(CH3)2NNH2 on Cl/Ir(111) at an Cl precoverage of 7.8 atoms/nm², in-plane cell area 1.03 nm² by rev-vdW-DF2 (remark: the search may have missed a lower arrangement of the layer) → shortest N–Ir bond length between adsorbate and surface 2.10 Å, C–N bond distance in the adsorbate 1.49 Å, adsorbate N–N bond length 1.48 Å